DFT results

Formula  Case  Method  Remark  Result
a-InGaO (In:Ga = 1:5)  Ga atom (bonded to 5 O; 2.95 Å from the defect) at an O vacancy with two H 3.9 and 4.1 Å away (charge 0; as two H on metals; the missing O was bonded to 3 Ga; the metals nearest to the vacant site are Ga at 2.1 Å, Ga at 2.1 Å, Ga at 2.8 Å, Ga at 2.9 Å and Ga at 2.9 Å)  r2SCAN meta-GGA  such values missed their lab check; a learned potential made the glass; includes a lasting rearrangement of the glass  ⁷¹Ga C_Q 10.7 MHz; electric field gradient asymmetry parameter 0.37
a-GaZnO (Ga:Zn = 1:2)  Ga atom (bonded to 4 O; 3.49 Å from the defect) at interstitial H (charge +1; as a hydroxyl; nearest metals Ga at 2.4 Å, Zn at 2.4 Å, Zn at 2.5 Å, Zn at 2.9 Å and Zn at 3.0 Å)  r2SCAN meta-GGA  such values missed their lab check; a learned potential made the glass; includes a lasting rearrangement of the glass  ⁷¹Ga C_Q -22.5 MHz; electric field gradient asymmetry parameter 0.60
a-GaZnO (Ga:Zn = 5:1)  Ga atom (bonded to 4 O; 3.02 Å from the defect) at an O vacancy with one H 2.2 Å away (charge -1; as H on metal; the missing O was bonded to 2 Ga and 1 Zn; the metals nearest to the vacant site are Ga at 1.4 Å, Ga at 1.6 Å, Zn at 2.4 Å, Ga at 2.7 Å and Zn at 3.1 Å)  HSE06 on r2SCAN geometries  such values missed their lab check; a learned potential made the glass; metals trap two of the electrons  ⁷¹Ga C_Q -6.7 MHz
a-GaZnO (Ga:Zn = 2:1)  Ga atom (bonded to 5 O; 2.48 Å from the defect) at interstitial H (charge +1; as a hydroxyl; nearest metals Ga at 2.5 Å, Ga at 2.6 Å, Ga at 2.7 Å, Zn at 2.9 Å and Ga at 2.9 Å)  HSE06 on r2SCAN geometries  such values missed their lab check; a learned potential made the glass; includes a lasting rearrangement of the glass  ⁷¹Ga C_Q 10.9 MHz
a-InGaO (In:Ga = 1:2)  Ga atom (bonded to 5 O; 2.43 Å from the defect) at interstitial H (charge -1; as a hydroxyl; nearest metals Ga at 2.3 Å, Ga at 2.4 Å, Ga at 2.6 Å, Ga at 3.0 Å and In at 3.3 Å)  LAK on r2SCAN geometries  such values missed their lab check; a learned potential made the glass; metals trap two of the electrons, and in HSE06 such forms are almost never as stable as charge +1  ⁷¹Ga C_Q -10.8 MHz
amorphous 2:3:1 indium-gallium-zinc oxide  Ga atom (bonded to 4 O; to 5 O without the defect; 2.41 Å from the defect) at an O vacancy (charge 0; the missing O was bonded to 1 In and 2 Ga; nearest metals Ga at 1.5 Å, In at 1.9 Å, Ga at 2.4 Å, Ga at 3.3 Å and Ga at 3.7 Å)  LAK on r2SCAN geometries  such values missed their lab check; a learned potential made the glass  ⁷¹Ga C_Q -18.9 MHz
a-GaZnO (Ga:Zn = 1:1)  Ga atom (bonded to 4 O; 3.58 Å from the defect) at an O vacancy (charge 0; the missing O was bonded to 2 Ga and 1 Zn; nearest metals Ga at 1.5 Å, Ga at 1.6 Å, Zn at 2.3 Å, Zn at 3.3 Å and Ga at 3.6 Å)  LAK on r2SCAN geometries  such values missed their lab check; a learned potential made the glass  ⁷¹Ga C_Q 10.9 MHz
Ga₂O₃ with an amorphous structure  Ga atom (neighbours O at 1.86, 1.95, 1.97 and 2.09 Å; H at 1.65 Å; nearest metal Ga at 2.95 Å; 1.65 Å from the defect) at an O vacancy holding one H (charge +1; as H on metal; the missing O was bonded to 3 Ga; nearest metals Ga at 1.9 Å, Ga at 2.1 Å, Ga at 2.1 Å, Ga at 3.0 Å and Ga at 3.2 Å)  r2SCAN meta-GGA  such values missed their lab check; a learned potential made the glass  ⁷¹Ga C_Q -15.4 MHz; electric field gradient asymmetry parameter 0.32
amorphous In-Ga oxide (In:Ga = 2:1)  Ga atom (bonded to 5 O at 1.86 to 2.08 Å) (the higher in coupling of 2 such), defect-free, quenched sample 4  LAK on r2SCAN geometries  such values missed their lab check; a learned potential made the glass  ⁷¹Ga C_Q -24.3 MHz
amorphous In-Ga-Zn oxide (In:Ga:Zn = 2:1:1)  Ga atom (with a share of the trapped electrons; neighbours O at 1.86, 1.91 and 1.91 Å; nearest metal Ga at 2.41 Å; 1.0 Å from the defect) at an O vacancy with one H 2.2 Å away (charge -1; as H on metal; the missing O was bonded to 1 In and 2 Ga; the metals nearest to the vacant site are Ga at 1.0 Å, Ga at 1.8 Å, In at 2.7 Å, In at 3.0 Å and Zn at 3.4 Å)  LAK on r2SCAN geometries  such values missed their lab check; a learned potential made the glass; metals trap two of the electrons, and in HSE06 such forms are almost never as stable as charge +1; the sign means little, as η is near 1  ⁷¹Ga C_Q -27.8 MHz; electric field gradient asymmetry parameter 0.96
amorphous In-Ga-Zn oxide (In:Ga:Zn = 1:2:1)  Ga atom (bonded to 4 O; 2.95 Å from the defect) at an O vacancy holding two H (charge +2; as one H on metal and a hydroxyl; the missing O was bonded to 2 Ga and 1 Zn; nearest metals Ga at 1.6 Å, Zn at 2.7 Å, Ga at 2.8 Å, Ga at 2.8 Å and Ga at 3.1 Å)  HSE06 on r2SCAN geometries  such values missed their lab check; a learned potential made the glass  ⁷¹Ga C_Q 11.5 MHz
amorphous In-Ga-Zn oxide (In:Ga:Zn = 1:4:1)  Ga atom (bonded to 5 O; 3.86 Å from the defect) at an O vacancy holding one H (charge +1; as H on metal; the missing O was bonded to 3 Ga and 1 Zn; nearest metals Ga at 1.8 Å, Ga at 2.0 Å, Ga at 2.4 Å, Zn at 2.6 Å and Ga at 3.6 Å)  HSE06 on r2SCAN geometries  such values missed their lab check; a learned potential made the glass; the sign means little, as η is near 1  ⁷¹Ga C_Q 12.3 MHz
amorphous 4:1:1 indium-gallium-zinc oxide  Ga atom (bonded to 4 O; to 5 O without the defect; 2.95 Å from the defect) at an O vacancy with one H 4.2 Å away (charge -1; as H on metal; the missing O was bonded to 1 In and 2 Ga; the metals nearest to the vacant site are Zn at 1.7 Å, In at 1.8 Å, In at 2.3 Å, In at 2.4 Å and Ga at 3.5 Å)  HSE06 on r2SCAN geometries  such values missed their lab check; a learned potential made the glass; metals trap two of the electrons, and in HSE06 such forms are almost never as stable as charge +1  ⁷¹Ga C_Q 23.3 MHz
melt-quenched amorphous InGaZnO₄ (quench rate 3 K/ps)  Ga atom (bonded to 4 O; to 5 O without the defect; 2.09 Å from the defect) at an O vacancy (charge +2; the missing O was bonded to 2 Ga and 2 Zn; nearest metals Ga at 2.1 Å, Zn at 2.2 Å, Zn at 2.3 Å, Ga at 2.4 Å and In at 3.4 Å)  LAK on r2SCAN geometries  such values missed their lab check; a learned potential made the glass  ⁷¹Ga C_Q 23.4 MHz
amorphous In-Ga-Zn oxide (In:Ga:Zn = 1:3:2)  Ga atom (bonded to 4 O; 3.59 Å from the defect) at interstitial H (charge -1; as a hydroxyl; nearest metals Ga at 2.3 Å, Zn at 2.5 Å, Zn at 3.0 Å, In at 3.2 Å and Zn at 3.4 Å)  r2SCAN meta-GGA  such values missed their lab check; a learned potential made the glass; metals trap two of the electrons, and in HSE06 such forms are almost never as stable as charge +1  ⁷¹Ga C_Q -17.2 MHz; electric field gradient asymmetry parameter 0.63
amorphous 2:1:2 indium-gallium-zinc oxide  Ga atom (bonded to 4 O; 3.65 Å from the defect) at interstitial H (charge -1; as H on metal; nearest metals Ga at 1.7 Å, In at 1.8 Å, Zn at 3.0 Å, In at 3.0 Å and Zn at 3.1 Å)  r2SCAN meta-GGA  such values missed their lab check; a learned potential made the glass; usually not the lowest form at this charge; includes a lasting rearrangement of the glass  ⁷¹Ga C_Q -4.7 MHz; electric field gradient asymmetry parameter 0.62
amorphous 3:2:1 indium-gallium-zinc oxide  Ga atom (bonded to 5 O; 3.26 Å from the defect) at an O vacancy with one H 6.8 Å away (charge +1; as H on metal; the missing O was bonded to 2 In, 1 Ga and 1 Zn; the metals nearest to the vacant site are Zn at 1.9 Å, In at 1.9 Å, Ga at 2.3 Å, In at 2.5 Å and In at 3.4 Å)  r2SCAN meta-GGA  such values missed their lab check; a learned potential made the glass; includes a lasting rearrangement of the glass  ⁷¹Ga C_Q 9.6 MHz; electric field gradient asymmetry parameter 0.45
a-InGaO (In:Ga = 3:1)  Ga atom (bonded to 4 O; 3.72 Å from the defect) at an O vacancy holding one H (charge +1; as H on metal; the missing O was bonded to 3 In and 1 Ga; nearest metals Ga at 1.8 Å, In at 2.2 Å, In at 2.3 Å, In at 2.8 Å and Ga at 3.4 Å)  LAK on r2SCAN geometries  such values missed their lab check; a learned potential made the glass; the sign means little, as η is near 1  ⁷¹Ga C_Q 19.5 MHz